Computed values

perovskite CaTiO3 with 1 Al for Ti and 1 Nb for Ti in 8 formula units, lowest arrangement found, stress-free, space group P-1, pseudocubic axes a ≤ b ≤ c by PBEsol on r2SCAN+rVV10 geometries (remark: not checked against measurements) => mean Born effective charge of Al along a 3.92 e, mean Born effective charge of Al along b 3.88 e, mean Born effective charge of Al along c 3.93 e, mean Born effective charge of Nb along a 7.87 e, mean Born effective charge of Nb along b 7.79 e, mean Born effective charge of Nb along c 7.98 e
rutile-type TiO2 with 4 substitutional Al on the Ti sublattice and 2 vacancies on the O sublattice per 12-formula-unit cell, one quasi-random cell, stress-free, space group Pm, the ideal rutile cell's axes a ≤ b by PBEsol on r2SCAN+rVV10 geometries (remark: not checked against measurements) => mean Born effective charge of Al along a 3.16 e, mean Born effective charge of Al along b 3.16 e, mean Born effective charge of Al along c 3.65 e, mean Born effective charge of Ti along a 5.25 e, mean Born effective charge of Ti along b 5.25 e, mean Born effective charge of Ti along c 6.10 e